Simulation summary

[DFT-PBEsol] moganite (SiO2) (space group C2/c), +2% uniaxial strain along [001], other dimensions held (remark: doubtful): direction-averaged hole mass mh (harmonic mean) = 3.037 mₑ
[RPBE] ordered Mg0.5Zn0.5Te (space group P3m1, No. 156), +1.5% biaxial strain in the (11-20) plane: total energy per atom referenced to zero strain = 2.866 meV atom⁻¹, avg. in-plane stress (+ = tension) = 0.940 GPa
[CHGNet 0.3.0+D3(BJ) (machine-learned potential)] monoclinic GaAlO3, -1.6% uniaxial strain along [100]: total energy per atom referenced to zero strain = 0.962 meV atom⁻¹, longitudinal stress in uniaxial tension (+) or compression (−) = -1.857 GPa
[DFT-HSE06] LiPbTiH6 (space group F-43m, No. 216): net spin moment = 0.05 Bohr magnetons per atom